First-principles data

We ran r2SCAN + spin-orbit coupling on zirconium molybdenum germanide (ZrMoGe) (space group Pnma) (geometry optimized at the r²SCAN level, axis convention b < a < c) and found that its Fermi velocity averaged over the Fermi surface is 4.04 ×10⁵ m/s. When Pd<sub>5</sub>Bi<sub>2</sub> intermetallic (space group C2/m) (structure optimized with r2SCAN, axes chosen so that a > c > b) is calculated with r²SCAN, the Fermi velocity averaged over the Fermi surface is 5.57 ×10⁵ m/s.